Task: estimate the r2SCAN+SOC result for the (110) surface of LiMoOsAl in F-43m (4.3 Å film).
Answer: WF 3.77 eV

Q: What does TM give for Sc2BiSbTe6 in Pm (remark: doubtful)?
A: The electron effective mass m* is 0.79 m_0.